Computed values

Within r²SCAN, Al_Hf-F_O in HfZrO4 (Pc) (ordered alloy) is found to have a (+1/0) donor level above the valence band of 0.02 eV, a (0/-1) acceptor level above the valence band of 4.57 eV and a (-1/-2) double acceptor level above the valence band of 4.63 eV. N_As-Te_As in ZB GaAs was studied in r²SCAN, where its E_rel (lowest found at r = 5.67 Å, q = +1, zero at the nearest pair) equals 0.02 eV. Within r²SCAN, Au on Si's site next to Sb on Si's site in diamond cubic Si (Fd-3m) (remark: at or just beyond a band edge in HSE06) is found to have a (-1/-2) double acceptor level above the valence band of 0.97 eV. Within r²SCAN+rVV10 with HSE06 band edges, Sb_Ga in GaAlSb2 (I-42d) is found to have a ZPL for capture of a valence-band hole (initial charge state 0) of 0.72 eV, a reorganisation energy λ for hole capture by a centre of charge 0 of 0.09 eV, a vertical emission energy for radiative hole capture by the 0 state of 0.63 eV and an emission bandwidth at 300 K for hole capture by a center of charge 0 of 0.16 eV. The (110) surface of Na6(PO4)2·H2O (C2/c) (ending in half a plane of O over half a plane of O and H, from the bulk band edges) was studied in r²SCAN, where its ionization potential equals 6.49 eV. Within r²SCAN, Y5Mg13Cu5 (0 1 0) (Cmcm) (terminated by 2 Mg over 2 Mg and 2 Mg) is found to have a surface relaxation Δz of the outer Mg atoms (relative to the slab center, outward positive) of -0.16 Å. Within r²SCAN with HSE06 band edges, Ta on In's site in InTa(PO4)2(SO4) (Cc) (remark: further charges may be stable) is found to have an unpaired-spin count for q = +2 of 0.00 and an unpaired-spin count for q = +1 of 1. Within r²SCAN, a neutral O vacancy in beta′-MoO3 (P21/c) (site 4e at 0.02 0.24 0.73, O-rich) is found to have a defect formation energy of 2.63 eV. Within r²SCAN, weberite-type Pr3NbO7 (0 0 1) (terminated by 2 O over PrNb, from the bulk band edges) (remark: 4f levels left out) is found to have an ionization potential of 6.06 eV. V_N in MgCN2 (P63/mmc) was studied in HSE06, where its (+1/0) donor level above the valence band equals 4.08 eV, its (+1/0) donor level below the conduction band equals 0.89 eV, its (0/-1) acceptor level above the valence band equals 4.34 eV, its (0/-1) acceptor level below the conduction band equals 0.63 eV, its (-1/-2) double acceptor level above the valence band equals 4.68 eV and its (-1/-2) double acceptor level below the conduction band equals 0.29 eV. C_O-C_O in α-quartz SiO2 (P3221) was studied in HSE06 (remark: C_O–C_O(-4) may not be converged), where its pairing energy for E_F at the CBM (positive means attraction) equals -2.33 eV. The (101) surface of chalcopyrite AgAlS2 (I-42d) (ending in S over Al and, on the other side, ending in Ag over S) was studied in r²SCAN, where its mean surface energy γ equals 0.54 J/m2, its filled surface-state level above E_v equals 0.20 eV and its mean tensile surface stress τ (in-plane average) equals -0.1 N/m. Ba2TaMoO6 (1 0 0) (Fm-3m) (terminated by Ba2O2 over TaMoO4, from the bulk band edges) was studied in r²SCAN+U, where its ionization potential equals 2.20 eV. Within HSE06, InGa3Sb4 (2 1 0) (P-43m) (terminated by half a layer of InGa over Sb, from the bulk band edges) is found to have an electron affinity χ of 4.16 eV. The (101) surface of Cu4TiSe4 (I-42m) (ending in half a plane of Cu over Se, Cu, Se and CuTi) was studied in r²SCAN, where its theoretical surface electronic gap equals 1.23 eV. Tm on K's site in K3AlAs2 (P-1) (site 2i at 0.46 0.42 0.31) was studied in r²SCAN+rVV10 with HSE06 band edges (remark: further charges may be stable), where its number of unpaired non-4f electrons (q = +2) equals 0.00, its number of unpaired non-4f electrons (q = +1) equals 1 and its number of unpaired non-4f electrons (q = 0) equals 0.00.